DFT results

tungsten (No. 223), nickel diffusion via vacancies, substitutional on the W site, paired with V_W by RPBE on r²SCAN geometries (remark: not checked against measurements) => migration barrier (within the (001) plane) 2.83 eV, upper bound on the migration barrier (in all three dimensions) 2.85 eV, top of the highest hop in which the guest moves (above the lowest guest-vacancy pair) 2.65 eV, solute-vacancy binding energy (positive if they attract) 0.15 eV
As on Si's site near the interface of SiO2 on Si0.75Ge0.25(001) strained to Si, d_int = 3.5 Å (in Si0.75Ge0.25, from interface #1) by r²SCAN (remark: one site in one model; shallow levels aren't counted) => stable charge across the gap of Si0.75Ge0.25 1 e
SiH3SiH* + SiH3* formation from SiH3SiHSiH3* on the (210) plane of TiSi with a terminating Si layer (unit cell edges b < c < a) by harmonic transition-state theory on RPBE//rev-vdW-DF2 (remark: an adsorbate has partly split) => log10 of the forward rate constant in s⁻¹ (200 °C) 7.2, log10 of the forward rate constant in s⁻¹ (300 °C) 8.2, log10 of the forward rate constant in s⁻¹ (400 °C) 8.9
SiI2N(CH3)2* dissociation into N(CH3)2* + SiI2* on ScSi(010) with a mixed Sc/Si termination (c < a < b) by optB88-vdW//rev-vdW-DF2 (remark: the same calculation in rev-vdW-DF2 missed its lab check; a reactant or product has no intact minimum; further bonds break past the saddle) => activation barrier from the adsorbed reactant 0.75 eV
amorphous oxide with a metal composition of In:Ga:Zn = 1:2:1, Zn atom (bonded to 3 O and 1 H; to 4 O without the defect; 1.73 Å from the defect) at an O vacancy holding one H (charge -1; as H on metal; the missing O was bonded to 1 In and 2 Zn; nearest metals Zn at 1.7 Å, Zn at 1.9 Å, In at 2.3 Å, Ga at 3.3 Å and Ga at 3.7 Å) by r²SCAN (remark: such values missed their lab check; a learned potential made the glass; metals trap two of the electrons, and in HSE06 such forms are almost never as stable as charge +1) => quadrupole coupling C_Q of ⁶⁷Zn 17.6 MHz, field-gradient asymmetry η 0.56
single Ta adatom on diamond(111):H with every top C atom bearing one H by rev-vdW-DF2 (remark: the same calculation in r2SCAN+rVV10 missed its lab check on barriers) => hopping diffusion barrier in the easiest direction 0.027 eV
gas-phase abstraction from Si(OCH3)4 by CH3 to form Si(OCH2)(OCH3)3 and CH4 by r²SCAN-D4//ωB97X-D3(BJ) => reaction enthalpy at 298 K -34.2 kJ/mol
Hf(CH2)(CH3)Cp2 adsorbed on Si-terminated HfSi(210) (axes b < c < a) by rev-vdW-DF2 (remark: this method missed its lab check) => formation energy (against Hf(s), CH4(g) and H2(g)) 9.50 eV
amorphous oxide with a metal composition of In:Ga:Zn = 5:1:6, In atom (bonded to 6 O; 3.63 Å from the defect) at an O vacancy holding two H (charge 0; as two H on metals; the missing O was bonded to 1 In and 2 Zn; nearest metals Zn at 1.9 Å, In at 2.1 Å, Zn at 2.1 Å, Zn at 2.8 Å and Zn at 3.0 Å) by r²SCAN (remark: not checked against measurements; a learned potential made the glass; includes a lasting rearrangement of the glass; with the core hole its sign may differ) => initial-state In 1s binding-energy shift (relative to its element's mean in the defect-free film) 0.01 eV, initial-state In 1s binding-energy shift (relative to the same atom without the defect) 0.13 eV
4H-silicon carbide, (Ti_Si + F_C) complex, energetically preferred configuration in each charge state by DD-r²SCAN (remark: not checked against measurements) => relaxation volume (charge +3, Fermi level at the valence band top) 7.8 Å³, relaxation volume (charge +3, Fermi level at the conduction band bottom) 9.3 Å³, slope of the formation energy with tensile biaxial strain in the (001) plane (charge +3, Fermi level at the valence band top) -344 meV/%, slope of the formation energy with tensile strain under uniaxial stress along [100] (charge +3, Fermi level at the valence band top, minimum over orientations) -146 meV/%, slope of the formation energy with tensile strain under uniaxial stress along [100] (charge +3, Fermi level at the valence band top, maximum over orientations) -123 meV/%
cubic scandia (No. 206), N_i defect, under the most favourable growth conditions for the dopant, Δμ_N = -1.03 eV relative to the elemental phase by r²SCAN with HSE06 band edges (remark: a lower state may be missing; the guest may have taken a host atom's site; not checked against measurements) => formation energy with Fermi level at valence band top (charge -3) 14.96 eV
w-aluminum nitride, (Ti_Al + C_N) complex, charge -1, spin 1/2, about Cs symmetry, nucleus: Al with 4 N at 1.85 to 1.91 Å, 3.14 Å from the atom with the most spin, mean of 2 alike by PBEsol on HSE06 geometries (remark: the isotropic part lacks core polarization) => isotropic ²⁷Al hyperfine coupling a 12.5 MHz, axial ²⁷Al hyperfine coupling b (A∥ = a + 2b) 1.44 MHz
Si42C10O64 model of amorphous silicon oxycarbide containing 9 at.% carbon and no hydrogen, reaction Si-O + HBr → Si-Br + H-O of one molecule with one Si-O bond, at a typical Si–O–Si linkage of 131°, breaking bond 1.67 Å, target Si bonded to 3 O and 1 C, leaving O to 2 Si by PBE0-D3(BJ) on r²SCAN+rVV10 geometries (remark: the glass is a bond-switching model) => calculated gap of the cell at Γ (before the molecule comes) 6.71 eV, calculated gap of the cell at Γ (with the molecule beside it, before it reacts) 6.36 eV, calculated gap of the cell at Γ (at the transition state) 5.48 eV, calculated gap of the cell at Γ (in the product) 6.67 eV
cobalt (No. 194), free-standing (0001) nanofilm (thickness 1.19 nm), 6 layers of atoms, upper face decorated with ordered nitrogen adatoms (9.6 nm⁻²), J ∥ [1-100], T = 300 K by r²SCAN on rescaled PBEsol geometries (remark: not checked against measurements; for the clean film: a lower magnetic state may have been missed) => ratio to the clean film's ballistic conductance (along the same crystal direction) 0.900
Hf(NEtMe)4 adsorbed on bare bixbyite In2O3(111), associative (non-dissociative) adsorption at 0.56 nm⁻² by rev-vdW-DF2//r²SCAN+rVV10 (remark: not checked against measurements) => adsorption energy (negative if bound) -2.41 eV
theta-tantalum nitride, (V_Ta + Ni_Ta) complex, in the most stable geometry along its diffusion pathway by GGA-PBEsol (remark: a rival form or path lies close; not checked against measurements) => relaxation volume -4.3 Å³